First-principles data

Task: estimate the PET-OMat-S (machine-learned potential) result for VPt4 (I4/m).
Answer: E_form -0.38 eV/atom

Task: estimate the PET-MAD-S 1.6 (machine-learned potential) result for HfPb2 (Cmcm) (remark: doubtful: it relaxed to a cell whose proportions differ from the given one's by over 8%).
Answer: E_form 0.07 eV/atom

Task: estimate the PBEsol result for CoIrNiPtCu6 (P1) (superlattice with 2/2 periodicity).
Answer: DOS within ~0.4 eV of EF 0.709 states/eV per atom, spin polarisation near the Fermi level -25.55 % and largest on-site spin moment 1.408 μ_B

Q: What does MACE-MPA-0 (machine-learned potential) give for Ru6Co4CuNi (P3m1) (superlattice with 1/1 periodicity)?
A: The E_form is 0.13 eV/atom.

Q: What does r2SCAN give for Ru2Ni4Al2C (P4/mmm)?
A: The DOS within ~0.4 eV of EF is 0.725 states/eV per atom.

Task: estimate the PBEsol result for In4HgSeTeS (P2/m) (superlattice with 3/3 periodicity).
Answer: E_form -0.30 eV/atom

Q: What does PBEsol give for LaNiSiN (P4/nmm)?
A: The volume is 14.9 Å³ per atom.

Q: What does HSE06 give for CsRbKCu3AsP (R3m) (superlattice with 2/2 periodicity)?
A: The calculated band-gap energy is 2.08 eV.